DFT results

compound	space group	method	net spin moment [Bohr magnetons per atom]
Sc3FeO	Pm-3m	LDA+SOC	0.25